Simulation summary

compound, symmetry, method, remark, magnetic moment per atom [μ_B/atom]
CoCu2O4, Fd-3m, r²SCAN+U, -, 0.14
CuTeY2, Cmcm, r2SCAN, -, 0.00
cadmium metaarsenate (CdAs2O6), P-31m, r2SCAN, -, 0.00
C2H6P2S6, P2_1/c, r²SCAN+rVV10, -, 0.00
mercury oxide (HgO), P3_221, r²SCAN+rVV10, -, 0.00
VCl3·6H2O, R-3c, r²SCAN+rVV10, the magnetic order is undecided, 0.09
GeMg7O64Zn56, Cm, r2SCAN, -, 0.00
NaInGe2O6, C2/c, r2SCAN, -, 0.00